formula & functional & remark & result \\
\hline
amorphous Ti0.6Ba0.4O1.6 on 4H-SiC & r2SCAN with hybrid band edges & a learned potential made the glass; this method failed a lab check: barrier for electrons & conduction band offset (CBO, barrier for electrons) 0.336 eV \\
fcc gold(111) on a hexagonal cadmium selenide (0001)A substrate & r2SCAN+rVV10 & - & closest atomic contact across the interface 2.89 Å; interface dipole potential 0.40 eV \\